{"formula": "Cu3Au-type PtCu3", "case": "+3% uniaxial strain along [110]", "xc": "rMGGAC", "remark": "doubtful: the run may have ended in a false, metastable or unconverged electronic or spin state", "density of electronic states g(E) within roughly 0.2 eV on either side of the Fermi level [states/eV per atom]": 0.421, "mean carrier speed at the Fermi energy [10⁵ m/s]": 6.317}